crystal, symmetry, case, method, remark, electron band mass [mₑ], expt.
monoclinic ordered Zr2FePtSb0.5As1.5, C2, biaxially strained by -3% in the (100) plane, PBEsol, doubtful, 0.60, -
tetragonal B2PN, I-42d, -, GLLB-SC, doubtful, 0.35, -
monoclinic ordered AgAlS1.5Te0.5, C2, -, PBEsol+D3(BJ), -, 0.19, -
triclinic C4H9NO2Se, P-1, uniaxial strain ∥ [010]: -0.5%, HSE06+D3(BJ), doubtful, 1.94, -
2H-BaNiO3, P63/mmc, +2% biaxial strain in the (0001) plane, MN15-L, doubtful, 1.51, -
rhombohedral Pb2Hg3SSe4, R3m, -, r2SCAN, -, 0.20, -
triclinic C8H7BrO2, P-1, biaxially strained by -1% in the (001) plane, HSE06+D3(BJ), -, 6.23, -
wolframite-type indium orthovanadate, P2/c, biaxially strained by -1% in the (100) plane, optB88-vdW, -, 2.46, -
monoclinic C5H4Br2OS2, C2/c, under 4 GPa, r2SCAN+D3(BJ), doubtful, 0.86, -
rhombohedral ordered Cd0.25Zn0.75O, R-3m, biaxially strained by -1% in the (0001) plane, PBEsol, doubtful: the gap is so narrow that the bands may be inverted, 0.15, -
tetragonal Pb4SnS3Se2, I4/mmm, -, N12, doubtful: the gap is so narrow that the bands may be inverted, 0.14, -
N-niobia, -, biaxially strained by -1.5% in the (100) plane, HISS, -, 0.68, "Nb2O5 (α): electron mass 4 m_e (oxygen-deficient, n-type, Seebeck effect)"